CHOH on the mixed aluminum/rhodium-terminated RhAl (110) surface
functional: r²SCAN+rVV10//rev-vdW-DF2
remark: the same calculation in rev-vdW-DF2 missed its lab check
ΔE_form with CH4, H2O and H2 gases as the energy reference: 1.74 eV

dissociative ionization of gaseous Rh(PF3)3 by electron impact to give Rh(PF3)2 + PF3⁺ + 2 e⁻
functional: r²SCAN-D4//ωB97X-D3(BJ)
remark: not checked against measurements
Eth (thermochemical, 0 K): 12.54 eV

amorphous indium gallium zinc oxide with an atomic ratio of In:Ga:Zn = 2:1:2, In atom (bonded to 5 O; to 6 O without the defect; 2.54 Å from the defect) at an O vacancy (charge 0; the missing O was bonded to 3 In; nearest metals In at 1.8 Å, In at 1.9 Å, In at 2.5 Å, In at 3.2 Å and Zn at 3.5 Å)
functional: r²SCAN
remark: such values missed their lab check, which had only other elements; a learned potential made the glass
C_Q(¹¹⁵In): -316 MHz
ηQ: 0.60

indium zinc oxide (amorphous, 1 In per 1 Zn), O atom (bonded to 3 In and 1 Zn at 2.00 to 2.25 Å), defect-free, quenched sample 2
functional: r²SCAN with semicore states
remark: such values missed their lab check; a learned potential made the glass
¹⁷O C_Q: 2.37 MHz

hafnium mononitride (HfN) [Fm-3m], oxygen interstitial (O_i), most stable site, O next to 4 Hf and 4 N
functional: r²SCAN
d_min(O-Hf): 1.99 Å
d_min(O-N): 2.25 Å
d(O–nearest ideal N site): 1.95 Å

amorphous In-Ga-Zn oxide (In:Ga:Zn = 1:2:1), hydroxyl's O at an O vacancy holding two H (charge +2)
functional: HSE06 ΔSCF on r²SCAN geometries
remark: a learned potential made the glass; some sites include a lasting rearrangement of the glass
1-sigma scatter of the oxygen 1s core-electron binding energy shift (ΔCEBE) across 4 sites: 0.52 eV

ruthenium metal (Ru) [P6_3/mmc], substitutional argon (Ar_Ru)
functional: LAK + defect scattering theory
orientationally averaged specific residual resistivity (dilute limit): 11.5 μΩ cm per at.%

a-InGaZnO4 at a low density of 4.75 g/cm³, Zn atom (bonded to 4 O; 2.79 Å from the defect) at interstitial H (charge +1; as a hydroxyl; nearest metals Zn at 2.5 Å, In at 2.6 Å, Ga at 2.6 Å, Zn at 2.6 Å and Zn at 2.8 Å)
functional: HSE06 on r²SCAN geometries
remark: such values missed their lab check; a learned potential made the glass; includes a lasting rearrangement of the glass; the sign means little, as η is near 1
⁶⁷Zn NMR quadrupolar coupling parameter C_Q: -35.9 MHz

cation–anion codoped Pca2₁ ZrO2 (Gd on 12.5% of cation sites, F on 6.25% of anion sites), stress-free, one quasi-random Zr28Gd4O60F4 cell
functional: HSE
remark: not checked against measurements
bulk modulus (Voigt–Reuss–Hill average): 196 GPa
G_VRH: 96 GPa

atomic Cl on bare m-WO3 (001), coverage 0.92 per nm²
functional: HSE06-D3//r²SCAN+rVV10
remark: not checked against measurements
adsorption energy, negative when adsorption is favourable: -0.38 eV
ΔE_ads relative to ½ Cl2(g): 0.93 eV

MoO(OH)Cl2* + H* -> MoOCl2* + H2O* on Mo (110)
functional: harmonic transition-state theory on r²SCAN+rVV10//rev-vdW-DF2
remark: the same calculation in rev-vdW-DF2 missed its lab check on barriers; the saddle is only one stage's, and another may be higher; DFT didn't follow the whole path; further bonds break past the saddle
log10 of the forward rate coefficient in s⁻¹ per surface site at 200 °C, for unit coverages of the reactants: -4.8
log10 of the forward rate coefficient in s⁻¹ per surface site at 300 °C, for unit coverages of the reactants: -1.6
log10 of the forward rate coefficient in s⁻¹ per surface site at 400 °C, for unit coverages of the reactants: 0.7
lg(k_rev/s⁻¹) at 300 °C, site-normalised, unit coverages: 9.6

gaseous TiCp2Me2, name: bis(cyclopentadienyl)dimethyltitanium
functional: ωB97M-V//ωB97X-D3(BJ)
remark: not checked against measurements
vertical ionisation energy (VIE): 8.33 eV
adiabatic ionisation potential (AIP): 7.61 eV
vertical electron affinity: 0.48 eV
adiabatic electron affinity (EA_a): 0.87 eV
VDE (anion): 0.93 eV